Calculated properties

Ti2FeGa (space group P4/mmm); r²SCAN; partial DOS of Ti 3d states at EF per eV and Ti atom: 0.63; partial DOS of Fe 3d states at EF per eV and Fe atom: 0.31; partial DOS of Ga 4s states at EF per eV and Ga atom: 0.022; partial DOS of Ga 4p states at EF per eV and Ga atom: 0.12
Au6Ca2Y (space group No. 12); r²SCAN; partial DOS of Ca 3d states at EF per eV and Ca atom: 0.31; partial DOS of Y 4d states at EF per eV and Y atom: 0.61; partial DOS of Au 5d states at EF per eV and Au atom: 0.040
Ru2TaY (space group No. 123); r²SCAN; partial DOS of Y 4d states at EF per eV and Y atom: 0.23; partial DOS of Ta 5d states at EF per eV and Ta atom: 0.25; partial DOS of Ru 4d states at EF per eV and Ru atom: 0.37
Ga2Ni9S2 (space group No. 119); r²SCAN; partial DOS of Ni 3d states at EF per eV and Ni atom: 0.70; partial DOS of Ga 4s states at EF per eV and Ga atom: 0.084; partial DOS of Ga 4p states at EF per eV and Ga atom: 0.087; partial DOS of S 3p states at EF per eV and S atom: 0.39
MgNiRhSb (space group No. 216); r²SCAN; partial DOS of Ni 3d states at EF per eV and Ni atom: 0.76; partial DOS of Rh 4d states at EF per eV and Rh atom: 0.80; partial DOS of Sb 5s states at EF per eV and Sb atom: 0.086; partial DOS of Sb 5p states at EF per eV and Sb atom: 0.47
CaPdSi3 (space group No. 107); r²SCAN; partial DOS of Ca 3d states at EF per eV and Ca atom: 0.16; partial DOS of Pd 4d states at EF per eV and Pd atom: 0.16; partial DOS of Si 3p states at EF per eV and Si atom: 0.28
Au3Sn4U3 (space group No. 220); r²SCAN; partial DOS of U 6d states at EF per eV and U atom: 0.39; partial DOS of U 5f states at EF per eV and U atom: 0.90; partial DOS of Au 5d states at EF per eV and Au atom: 0.070; partial DOS of Sn 5s states at EF per eV and Sn atom: 0.031; partial DOS of Sn 5p states at EF per eV and Sn atom: 0.36
As2CuTb (space group No. 129); r²SCAN; partial DOS of Tb 5d states at EF per eV and Tb atom: 0.15; partial DOS of Cu 3d states at EF per eV and Cu atom: 0.10; partial DOS of As 4s states at EF per eV and As atom: 0.024; partial DOS of As 4p states at EF per eV and As atom: 0.25